gas-phase dissociative ionization e⁻ + ZrCl4(NMe3) → ZrCl4 + NMe3⁺ + 2 e⁻
functional: B2GP-PLYP-D3(BJ)//ωB97X-D3(BJ)
remark: not checked against measurements
thermochemical reaction threshold ΔE(0 K): 8.84 eV

Si, substitutional chlorine dopant (Cl_Si)
functional: DD-RSH-CAM
lowest thermodynamically stable charge state: 0.00 e

ZrO2, tetragonal, S.G. P42/nmc, cation sites 3.12% In and 3.12% Ta, stress-free, one quasi-random Zr30InTaO64 cell
functional: DFT (LDA)
remark: the same calculation in r2SCAN+rVV10 missed its lab check; functionals disagree widely
orientationally averaged static dielectric constant, clamped cell: 46.5
lowest eigenvalue of the clamped static dielectric tensor: 20.3
ε_2^S (static, ε_1^S ≤ ε_2^S ≤ ε_3^S, principal values): 59.0
largest principal low-frequency dielectric constant, clamped (fixed strain): 60.2

reactant complex of the gas-phase oxidative addition Rh(MeCp) + H2O → RhH(MeCp)(OH), triplet
functional: ωB97X-D3(BJ)
relative entropy at 298 K and 1 bar (vs. separated reactants): -117.0 J/(mol K)
Hirshfeld group charge Q of the atoms originating from the first reactant: -0.17 e
spin density summed over the first reactant's atoms: 1.96

free-standing (111) slab of polar orthorhombic (Pca21) Hf0.5Zr0.5O2 with 5 cation layers, polar axis c, Hf and Zr in alternate planes, with 6 H2O taken up on each face per 45 Å² cell
functional: r2SCAN on r2SCAN+rVV10 geometries
remark: the same calculation in r2SCAN+rVV10 missed its lab check; includes the effect of the field from its faces' net charge
[E(slab + n H2O) − E(bare slab) − n E(H2O)]/n: -0.975 eV

adsorbed NF2 on bare Cu(111), coverage 1.14 per nm², intact
functional: r2SCAN+rVV10
energy cost of deforming the surface to its adsorbed geometry: 0.11 eV
adsorbate strain energy (distortion/interaction analysis): 0.24 eV
adsorbate-surface interaction energy E_int at the adsorbed geometry: -1.49 eV
adsorption energy contribution from nonlocal vdW correlation: -0.21 eV
change in zero-point energy upon adsorption: 0.03 eV
largest harmonic wavenumber of the adsorbed species: 833 cm-1

amorphous Ga2O3, O atom (bonded to 3 Ga; 2.96 Å from the defect) at an O vacancy (charge +2; the missing O was bonded to 3 Ga; nearest metals Ga at 2.0 Å, Ga at 2.1 Å, Ga at 2.7 Å, Ga at 3.0 Å and Ga at 3.0 Å)
functional: DFT (r2SCAN)
remark: not checked against measurements; a learned potential made the glass; without the cell's charged background, about 0.2 eV higher per unit of positive charge; with the core hole its sign may differ
initial-state ΔBE(O 1s) vs. the O mean in the defect-free film: 0.48 eV
initial-state O 1s core-level shift (CLS) from the same atom's binding energy in the pristine structure: 0.51 eV

amorphous In-Ga-Zn oxide (In:Ga:Zn = 1:1:2), O atom (bonded to 1 In and 3 Zn at 1.88 to 2.14 Å), defect-free, quenched sample 6
functional: r2SCAN with semicore states
remark: such values missed their lab check; a learned potential made the glass
¹⁷O QCC (C_Q): -1.23 MHz

amorphous Al2O3 with 7.2 OH/nm², MoCl5 adsorbed on a full inhibitor layer of butyl(dimethylamino)dimethylsilane (bound by SiMe2(nBu)(NMe2) + H* → SiC6H15* + C2H7N; 2.7 per nm²), 1.11 nm² cell
functional: r2SCAN+rVV10
remark: not checked against measurements; one patch of a glass that a learned potential made; the slab has a lower form
ΔE_ads for the molecularly adsorbed state (negative = stable): -0.64 eV

reaction Ti(CH3CH(CH3)O)3(NH3)* → Ti(CH3CH(CH3)O)2(NH3)* + CH3CH(CH3)O* on N/Ti-terminated TiN(100)
functional: harmonic transition-state theory on optB88-vdW//rev-vdW-DF2
remark: the same calculation in rev-vdW-DF2 missed its lab check on barriers
decadic logarithm of the forward rate coefficient in s⁻¹ at 200 °C: -1.0
decadic logarithm of the forward rate coefficient in s⁻¹ at 300 °C: 1.5
decadic logarithm of the forward rate coefficient in s⁻¹ at 400 °C: 3.2
300 °C reverse rate constant per site at unit coverages, log10(k/s⁻¹): 8.2

activated complex of the gas-phase reaction in which Si2Cl6 silylates CuCl to yield Cu(SiCl3) and SiCl4, singlet path
functional: ωB97X-D3(BJ)
magnitude of ν_imag: 96 cm-1
bond length d_Cu–Si of the additional bond between the two reacting species: 2.29 angstrom
MBO of the extra Cu–Si bond between the two reactants: 0.59
Hirshfeld group charge Q of the atoms originating from the first reactant: 0.14 e

C15 ZrW2, r2SCAN structure
functional: DFT (r2SCAN)
Fermi velocity averaged over the Fermi surface: 6.74 ×10⁵ m/s